B3LYP-D4/C-PCM with no outer waters run on Co(C4H5O6)(H2O)4⁺ (aq), octahedral, quartet, ligand bound by 1 alcohol OH and 1 carboxyl O, protonated at alcohol O, carboxyl O and coordinated alcohol O; ligand, in any protonation state: L-tartrate finished: bond length from Co to the ligand's carboxyl O = 2.041 Å, bond length from Co to the ligand's alcohol OH = 2.158 Å, shortest bond length from Co to water = 2.106 Å, longest bond length from Co to water = 2.145 Å
rev-vdW-DF2 run on an adatom of Cl on free-standing monolayer InSe (remark: not checked against measurements) finished: binding energy of the free neutral atom to the sheet (positive if bound) = 1.50 eV
HISS run on F_O in amorphous In-Zn oxide (In:Zn = 1:2), O site originally coordinated by two Zn at 1.95 and 1.98 Å and two In at 2.17 and 2.28 Å (remark: a learned potential made the glass; not checked against measurements; one site in one model) finished: transition level below conduction band (+1/-1) = -1.12 eV
PBEsol on HSE06 geometries run on zinc-blende Si0.5Ge0.5 (F-43m), (V_Si–H_i) defect complex, an ordered alloy, charge -2, spin 1/2, about Cs symmetry, nucleus: Ge with 4 Si at 2.41 to 2.43 Å, 4.17 Å from the atom with the most spin, mean of 2 alike finished: net spin on the atom (in its Voronoi cell) = 0.025 electrons
r2SCAN+rVV10 run on freestanding (111)-oriented nonpolar Pbcn Hf0.5Zr0.5O2 thin film with a thickness of 5 cation layers, indexed with a = 4.9 Å, b = 5.7 Å, c = 5.2 Å, alternating Hf/Zr planes, +1.5% in-plane biaxial strain, unpassivated (remark: not checked against measurements) finished: effective coordination number in cation layer 1 (counted from the face with the higher vacuum level) = 4.8, effective coordination number in cation layer 2 (counted from the face with the higher vacuum level) = 5.8, effective coordination number in cation layer 3 (counted from the face with the higher vacuum level) = 5.8, effective coordination number in cation layer 4 (counted from the face with the higher vacuum level) = 5.8, effective coordination number in cation layer 5 (counted from the face with the higher vacuum level) = 4.8
r2SCAN ΔSCF on r2SCAN+rVV10 geometries run on OH-terminated amorphous Al2O3 (7.2 OH nm⁻²), surface Al atom (bonded to 6 O; 2.0 Å below the adsorbate-free surface's top heavy atom) beside reacted HCl (split into Cl (on Al) and H (on O)), adsorbed at a surface density of 0.90 × 10¹⁴ per cm² (remark: its lab check passed, but had no case like this; one small patch, and a learned potential made the glass; the surface is metastable, as it has a lower form; its calibration, in a metal, may not carry over; other products may be lower) finished: core-level Al 2p3/2 binding energy (from the vacuum level of the adsorbate-free surface, calibrated to one measured line) = 80.02 eV
HSE06 run on Si dangling bond (backed by three Si) near the interface of SiO2 on Si(001) under 1.5% biaxial tension, in the silicon, 0.9 Å away from interface 2 (remark: one site in one model; this method failed its lab check) finished: transition level above valence band of Si (0/-1) = 0.88 eV, transition level below conduction band of Si (0/-1) = 0.00 eV, transition level above valence band of amorphous SiO2 (0/-1) = 5.16 eV, transition level below conduction band of amorphous SiO2 (0/-1) = 2.31 eV
rev-vdW-DF2 run on Rh(C2H4)(acac) adsorbed on Rh(111), acac: acetylacetonate finished: shortest bond from adsorbate Rh to surface Rh = 2.46 Å, shortest bond from adsorbate C to surface Rh = 2.12 Å, shortest bond from adsorbate O to surface Rh = 2.16 Å, Rh-C bond length within the adsorbate = 2.07 Å, longest C-C bond length within the adsorbate = 1.51 Å, longest Rh-O bond length within the adsorbate = 2.15 Å
rev-vdW-DF2 run on atomic F adsorbed on bare Ru(10-10), coverage 1.09 per nm² finished: shortest bond from adsorbate F to surface Ru = 2.12 Å
r2SCAN-D4//PBE0-D3(BJ) run on gas-phase reaction Co(acac)2 + HF → CoF(acac) + Hacac, acac: acetylacetonato (remark: not checked against measurements) finished: reaction enthalpy at 298 K = 73.8 kJ/mol
RPBE//rev-vdW-DF2 run on TiF2 adsorbed on TiN(100) exposing both N and Ti atoms (remark: the same calculation in rev-vdW-DF2 missed its lab check) finished: formation energy (against Ti(s), HF(g) and H2(g)) = -2.96 eV
PBE0-D4//rev-vdW-DF2 run on sublimation Al2(C6H12NO)2(Me)4(s) → Al2(C6H12NO)2(Me)4(g) (C6H12NO has SMILES CC([O-])=NC(C)(C)C), molecular crystal, space group C2 (remark: the same calculation in rev-vdW-DF2 missed its lab check on differences between like compounds) finished: static sublimation energy (no vibrations) = 113.7 kJ/mol, sublimation enthalpy at 298 K = 108.1 kJ/mol, D4 dispersion part of the static sublimation energy = 125.4 kJ/mol